DFT results

When the isolated neutral Nb–Re diatomic system (lowest electronic state found, classical scattering, repulsive part of the potential, Re projectile on a stationary Nb target, lab-frame energy) is calculated with scalar-relativistic r²SCAN (remark: not checked against measurements), the Sn(E = 300 eV) is 621 eV Å², the Sn(E = 901 eV) is 1280 eV Å², the Sn(E = 3004 eV) is 2550 eV Å² and the Sn(E = 9013 eV) is 4280 eV Å².

We ran scalar-relativistic r²SCAN on the isolated neutral Ne–I diatomic system (lowest electronic state found, classical scattering, repulsive part of the potential, Ne projectile on a stationary I target, lab-frame energy) (remark: not checked against measurements) and found that its Sn(E = 116 eV) is 95.9 eV Å², its Sn(E = 348 eV) is 175 eV Å², its Sn(E = 1159 eV) is 287 eV Å² and its Sn(E = 3477 eV) is 402 eV Å².

We ran scalar-relativistic r²SCAN on an isolated pair of neutral Br and Os atoms (lowest electronic state found, classical scattering by the repulsive part of the potential, Os striking Br at rest, by laboratory energy) (remark: not checked against measurements) and found that its Sn(E = 338 eV) is 681 eV Å², its Sn(E = 1014 eV) is 1340 eV Å², its Sn(E = 3381 eV) is 2530 eV Å² and its Sn(E = 10142 eV) is 4220 eV Å².

When the isolated neutral Pd–Cs diatomic system (lowest electronic state found, classical scattering, repulsive part of the potential, Pd projectile on a stationary Cs target, lab-frame energy) is calculated with scalar-relativistic r²SCAN (remark: not checked against measurements), the Sn(E = 180 eV) is 472 eV Å², the Sn(E = 540 eV) is 944 eV Å², the Sn(E = 1801 eV) is 1810 eV Å² and the Sn(E = 5402 eV) is 2930 eV Å².